Computed values

Calculations on an In vacancy near the interface of Al2O3 on In-terminated InP(001) (9.4 Å into the InP from interface 2, the lower cation-terminated (001) face of InP against Al2O3, at a site bonded to 4 P) with r²SCAN (remark: one site in one model; a metastable level in HSE06; the defect moves or rebonds away from this site; the same calculation in HSE06 missed its lab check) yield a transition level above valence band of InP (+1/0) of 0.90 eV and a transition level above valence band of InP (-1/-2) of 0.53 eV.